First-principles data

CuNiZr4 (101) [P4/mcc] (8.0 Å film) was studied in r2SCAN, where its surface formation energy equals 1.81 J m⁻².

The (10-10) surface of IrPd2Te6 [P-31m] (12.3 Å film) was studied in r2SCAN, where its surface formation energy equals 0.64 J m⁻².

CaIr3Ti2 (101) [P4/mmm] (8.7 Å film) was studied in r2SCAN+SOC (remark: doubtful: it includes the strain energy of another functional's geometry), where its surface formation energy equals 2.26 J m⁻².

Au4Sc5Zr (110) [P4/mmm] (9.4 Å film) was studied in r2SCAN+SOC (remark: doubtful: it includes the strain energy of another functional's geometry), where its surface formation energy equals 1.22 J m⁻².

Pt5Ta4Zn (101) [P4/mmm] (11.1 Å film) was studied in PET-OMat-S (machine-learned potential), where its surface formation energy equals 2.29 J m⁻².

Within SCAN, the (100) surface of K2HOBr [P21/m] (19.0 Å film) (remark: doubtful: it includes the strain energy of another functional's geometry) is found to have a surface formation energy of 0.23 J m⁻².

The (010) surface of SrSnS2 [P21/m] (10.4 Å film) was studied in optB86b-vdW (remark: doubtful: it includes the strain energy of another functional's geometry), where its surface formation energy equals 0.78 J m⁻².

Br2HTl (100) [I4/mcm] (7.3 Å film) was studied in PBEsol, where its surface formation energy equals 0.08 J m⁻².

Within r2SCAN, Co4Pt3Rh (010) [C2/m] (5.3 Å film) is found to have a surface formation energy of 2.18 J m⁻².

Within HSE06, the (110) surface of Pt3Ag7 [Pmm2] (4.6 Å film) (remark: doubtful: it includes the strain energy of another functional's geometry) is found to have a surface formation energy of 1.01 J m⁻².

AsGaInSb (110) [P2221] (13.0 Å film) was studied in PET-MAD-S 1.6 (machine-learned potential), where its surface formation energy equals 0.49 J m⁻².

The (010) surface of NbRhNi [Amm2] (3.6 Å film) was studied in PBEsol, where its surface formation energy equals 2.69 J m⁻².

Au2BiIn2Sn (11-20) [R3m] (9.3 Å film) was studied in HSE06 (remark: doubtful: it includes the strain energy of another functional's geometry), where its surface formation energy equals 0.56 J m⁻².

Within PBEsol, Cu4Si (110) [I4/m] (4.0 Å film) is found to have a surface formation energy of 1.92 J m⁻².

The (10-10) surface of CrRh2 [P63/mmc] (9.2 Å film) was studied in PBEsol (remark: doubtful), where its surface formation energy equals 2.88 J m⁻².

Within r2SCAN, Cd2OS (010) [Cm] (3.9 Å film) is found to have a surface formation energy of 0.49 J m⁻².